Calculated properties

formula; symmetry; method; remark; formation energy [eV per atom]
Re2FeB2; P4/mbm; r2SCAN+rVV10; doubtful: it includes the strain energy of another functional's geometry; -0.15